Calculated properties

Task: estimate the PET-OMat-S+D3(BJ) (machine-learned potential) result for monoclinic HfSn₃S₄Se₄ [Pm].
Answer: minimum optical phonon frequency ω_min at the Γ point (imaginary modes negative) 37.35 1/cm

Q: What does PET-OMat-S (machine-learned potential) give for orthorhombic RuZnB₄ [Pmm2]?
A: The minimum optical phonon frequency ω_min at the Γ point (imaginary modes negative) is 87.94 1/cm.

Q: What does SevenNet-l3i5 (machine-learned potential) give for HfNbCN [P3m1]?
A: The minimum optical phonon frequency ω_min at the Γ point (imaginary modes negative) is 152.6 1/cm.

Q: What does DFT (PBE) give for orthorhombic BaCa₂F₆ [Immm]?
A: The minimum optical phonon frequency ω_min at the Γ point (imaginary modes negative) is 105.7 1/cm.

Q: What does MACE-MPA-0 (machine-learned potential) give for rhombohedral ordered AlP₀.₂₅As₀.₂₅Sb₀.₅ [R3m]?
A: The minimum optical phonon frequency ω_min at the Γ point (imaginary modes negative) is 47.92 1/cm.

Task: estimate the DFT (PBE) result for AuInSn [C2/m].
Answer: minimum optical phonon frequency ω_min at the Γ point (imaginary modes negative) 23.40 1/cm

Q: What does MEAM (force field) give for monoclinic CoPt [C2/m]?
A: The minimum optical phonon frequency ω_min at the Γ point (imaginary modes negative) is 105.7 1/cm.

Task: estimate the DFT (PBEsol) result for hexagonal CrSn₂ [P6₄22].
Answer: minimum optical phonon frequency ω_min at the Γ point (imaginary modes negative) 44.38 1/cm

Task: estimate the PET-MAD-S 1.6 (machine-learned potential) result for trigonal RbKGeF₆ [P3m1].
Answer: minimum optical phonon frequency ω_min at the Γ point (imaginary modes negative) 71.22 1/cm

Task: estimate the EAM (force field) result for monoclinic WMo₆ [C2/m].
Answer: minimum optical phonon frequency ω_min at the Γ point (imaginary modes negative) 108.5 1/cm

Q: What does PBE+D3(BJ) give for TiZrNTe2 [R3m]?
A: The minimum optical phonon frequency ω_min at the Γ point (imaginary modes negative) is 67.90 1/cm.

Q: What does PBE+D3(BJ) give for Ba2LaSbO6 [C2/m]?
A: The minimum optical phonon frequency ω_min at the Γ point (imaginary modes negative) is 49.99 1/cm.

Q: What does PET-OMat-S (machine-learned potential) give for hexagonal CoAg₂Sn₂ [P-6m2]?
A: The minimum optical phonon frequency ω_min at the Γ point (imaginary modes negative) is 75.50 1/cm.

Task: estimate the PET-OMat-S (machine-learned potential) result for orthorhombic HfNb₂CN₂ [Immm].
Answer: minimum optical phonon frequency ω_min at the Γ point (imaginary modes negative) 93.37 1/cm

Task: estimate the DFT (PBEsol) result for Ti2ZrCN2 [I4/mmm].
Answer: minimum optical phonon frequency ω_min at the Γ point (imaginary modes negative) 215.7 1/cm

Q: What does PET-OMat-S (machine-learned potential) give for monoclinic ordered Hf₀.₅Ti₀.₅S₂ [Pc]?
A: The minimum optical phonon frequency ω_min at the Γ point (imaginary modes negative) is 77.59 1/cm.

Task: estimate the MACE-MPA-0+D3(BJ) (machine-learned potential) result for Rb2LiFeF6 [P-3m1].
Answer: minimum optical phonon frequency ω_min at the Γ point (imaginary modes negative) 48.73 1/cm

Q: What does DFT (PBEsol) give for Sr2HfTiO6 [I4/m]?
A: The minimum optical phonon frequency ω_min at the Γ point (imaginary modes negative) is -26.12 1/cm, the orientationally averaged electronic relative permittivity εr,∞ is 5.251, the orientationally averaged refractive index in the long-wavelength limit is 2.291 and the Δn (ne − no) is 0.020.

Q: What does DFT (PBEsol) give for tetragonal HfZr₂N₃ [I4/mmm]?
A: The minimum optical phonon frequency ω_min at the Γ point (imaginary modes negative) is 144.5 1/cm.

Task: estimate the SevenNet-0 (machine-learned potential) result for Ba6SiGeI4 [Fdd2].
Answer: minimum optical phonon frequency ω_min at the Γ point (imaginary modes negative) 21.23 1/cm

Task: estimate the DFT (PBEsol) result for orthorhombic TiNiGe₂ [Pmn2₁].
Answer: minimum optical phonon frequency ω_min at the Γ point (imaginary modes negative) 42.98 1/cm

Q: What does PET-MAD-S 1.6 (machine-learned potential) give for trigonal CdHg₂STe₂ [P3m1]?
A: The minimum optical phonon frequency ω_min at the Γ point (imaginary modes negative) is 15.79 1/cm.

Q: What does DFT (PBE) give for monoclinic In₄NPAs₂ [Cm]?
A: The minimum optical phonon frequency ω_min at the Γ point (imaginary modes negative) is 40.44 1/cm.

Task: estimate the DFT (PBE) result for FeNiZnSn [P4mm].
Answer: minimum optical phonon frequency ω_min at the Γ point (imaginary modes negative) 102.6 1/cm